Calculated properties

the reaction Mo(CH2CHCH2)Cp(CO)2* → Mo(CH2CHCH2)Cp(CO)* + CO* on Mo(110) precovered with 9.1 CO per nm² (in-plane cell area 1.75 nm²) was studied in RPBE//rev-vdW-DF2 (remark: the reactant is unbound in this method, so this means little), where its activation barrier from the adsorbed reactant equals 1.73 eV. the surface reaction AlHF_ads → AlF_ads + H_ads on RuAl(110), Al/Ru termination was studied in r²SCAN+rVV10//rev-vdW-DF2 (remark: the same calculation in rev-vdW-DF2 missed its lab check; the slab's lower magnetic state isn't used; the top lies below the separated reactants or products), where its activation barrier from the adsorbed reactant equals 0.04 eV.